Calculated properties

According to PBEsol, the RbLi₂F₃(100) surface in I4/mmm (t_film = 7.7 Å) has an ionization potential (IP) of 6.9 eV.
According to rVV10, a sheet of ThNI in P4/nmm (2 layers) has a computed VBM–CBM gap of 2.6 eV.
According to vdW-DF2, ScGeBiTe₄ in R3m has a harmonic mean of the directional hole effective masses of 0.195 mₑ.
According to BLYP, HfCoAl in P6̄2m has a DOS near E_F (about ±0.2 eV) of 0.711 states/eV per atom.
At the r2SCAN level, a W substitutional on Pu in NaCl-type plutonium monobismuthide (on 1 of 16 sublattice sites) (remark: doubtful: it includes the strain energy of another functional's geometry) shows a ΔE_sub of 4.7 eV.
According to r2SCAN, the Mn₂Zr₂CGe₂(100) surface in I4/mmm (t_film = 5.7 Å) has a net spin moment of 1.0 μ_B/atom.
At the vdW-DF-cx level, CaMo6S8 in R-3 shows a DOS near E_F (about ±0.4 eV) of 0.529 states/eV per atom.
According to PBEsol, Cs2MoO2S2 in C2/c has a computed VBM–CBM gap of 2.3 eV.
According to MACE-MPA-0 (machine-learned potential), Mg5La2Sc in I4/mmm has a mean atomic volume of 27 Å3/atom.
According to r2SCAN+D3(BJ)-ATM, Ca₂LaTaO₆ in C2/m has a computed lowest direct bandgap of 4.170 eV.
At the mTASK level, neutral As on the P site in InAl₃P₂As₂ in P4̄m2 (32-atom supercell) shows a computed widest DOS gap near the Fermi level E_F of 2.433 eV and a computed highest occupied to lowest unoccupied eigenvalue gap of 2.433 eV.
At the r2SCAN level, FeCo₆Ni₅ in Immm shows a net spin moment of 1.5 μ_B/atom.
According to PBEsol, a Mn substitutional on Rh in V₃RhAu in I4mm (on 1 of 5 sublattice sites) has a DOS near E_F (about ±0.4 eV) of 0.941 states/eV per atom, a spin polarisation of the electronic states near the Fermi level of -2.41 %, a total spin magnetic moment of the cell of 1.56 μ_B and a maximum spin magnetic moment on a single atom of 1.423 μ_B.
According to HSE06, a Ti substitutional on Pt in CoPt₃ in Pm3̄m (on 1 of 24 sublattice sites) has a DOS near E_F (about ±0.4 eV) of 0.483 states/eV per atom, a spin polarisation of the electronic states near the Fermi level of -6.09 % and a maximum spin magnetic moment on a single atom of 2.511 μ_B.
According to r2SCAN+rVV10, the Cs₂NiCl₅(100) surface in I4mm (t_film = 7.2 Å) (remark: doubtful: it includes the strain energy of another functional's geometry) has a surface formation energy of 0.2 J/m2.
At the SevenNet-0 (machine-learned potential) level, Ba₃In₂O₄S₂ in I4/mmm shows a bulk elastic modulus of 70 GPa.
According to r2SCAN+D3(BJ), Te substituting for I (site 2 of 5) in CdI2 in P-3m1 (1 in 30) has an a-axis length of 4.270 Å, a c of 34.40 Å, a ⟨d_NN⟩ (dopant site, 3-fold coordination) of 2.883 Å and a volume change per atom of 0.039 %.
According to PBEsol+D3, Ag₆AsPSe₈ in Pm (remark: doubtful: it includes the strain energy of another functional's geometry) has an Ag₃PSe₄–Ag₃AsSe₄ mixing energy (Pmn21 endmembers as reference) of 0.913 meV atom⁻¹.
At the AM05 level, alpha-NiS in P63/mmc (under -1.5% of biaxial strain in the (0001) plane) shows a DOS near E_F (about ±0.4 eV) of 0.688 states/eV per atom.
According to r2SCAN, a (112̄0) slab of FrLuS₂ (approximately 8 Å thick, indexed in the unit cell of the ordered structure) has an ionization potential (IP) of 4.3 eV.
According to PBEsol, a neutral vacant Se site (next to 1 Ta and 2 Zr) in a sheet of HfZrTa₂Se₈ (36-atom supercell) has a DOS near E_F (about ±0.4 eV) of 0.321 states/eV per atom.
At the MACE-MPA-0 (machine-learned potential) level, a Cd substitutional on Ag in Ba₃UAgS₆ in R3̄c (on 1 of 4 sublattice sites) shows a ΔE_sub of -0.3 eV.
At the r2SCAN level, a Ga substitutional on Sn in La₃Pd₂NiSn₃ in P31m (on 1 of 9 sublattice sites) shows a ΔE_sub of 0.3 eV.
At the PBEsol level, Ti₂CO in P4/mmm shows a DOS near E_F (about ±0.4 eV) of 0.439 states/eV per atom, a Hill-averaged shear modulus G_H of 173.5 GPa, a polycrystalline Young's modulus (Hill) of 426.1 GPa, a TiC–TiO mixing energy (Fm3̄m endmembers as reference) of -124.7 meV atom⁻¹, a Poisson's ratio (Hill) of 0.228 and a longitudinal sound speed in the polycrystalline material of 9.616 km s⁻¹.